r²SCAN+rVV10//rev-vdW-DF2 predicts that SiH3N(CH3)2* → N(CH3)2* + SiH3* on Si/CoSi2(111) (Si-terminated substrate, 16.1 added Si/nm²) (supercell area of 1.12 nm²) (remark: the same calculation in rev-vdW-DF2 missed its lab check on clean surfaces' barriers; the clean surface's value is doubtful) has an energy of the transition state less that on the clean surface, both relative to the gas of -0.15 eV.
transition-state theory on r²SCAN+rVV10 predicts that the etch step (*O)SiF3 + Cl2(g) → *OCl + SiClF3(g) (Cl2 breaking the last Si-O back bond; once the site has reacted with 1 HF) on F-covered α-quartz SiO2(0001) at 9.7 F nm⁻² (1.44 nm² supercell) (remark: this method missed its lab check on barriers; a lower path may exist) has a log10 of the rate of crossing the barrier in s⁻¹ (from the gas at 1 Torr, per free site, 25 °C) of -41.3, a log10 of the rate of crossing the barrier in s⁻¹ (from the gas at 1 Torr, per free site, 250 °C) of -22.7, a log10 of the rate of crossing the barrier in s⁻¹ (from the gas at 1 Torr, per free site, 600 °C) of -12.7, a log10 of the rate constant of crossing the barrier in s⁻¹ (from the adsorbed state, 25 °C) of -35.3, a log10 of the rate constant of crossing the barrier in s⁻¹ (from the adsorbed state, 250 °C) of -15.3 and a log10 of the rate constant of crossing the barrier in s⁻¹ (from the adsorbed state, 600 °C) of -4.7.